DFT results

- W2Mo (Cmcm), +0.8% biaxial strain in the (001) plane: DFT (PBEsol) DOS near EF (about ±0.2 eV) 0.514 states/eV per atom, strain-induced change in total energy 3.274 meV/atom, average in-plane normal stress (+ tensile, − compressive) 4.136 GPa
- Ru3RhCo6 (P3m1): DFT (r2SCAN) DOS near EF (about ±0.2 eV) 0.936 states/eV per atom, spin polarization near the Fermi level -19.18 %, maximum atom-resolved spin moment 2.018 μB